Task: estimate the revPBE+D3 result for hexagonal Rb3Sb (space group P63/mmc) (remark: without LO-TO splitting).
Answer: highest-frequency Γ mode without LO–TO splitting 91 cm-1

Task: estimate the PBE result for cubic perovskite SrZrO3 (remark: without LO-TO splitting).
Answer: highest-frequency Γ mode without LO–TO splitting 536 cm-1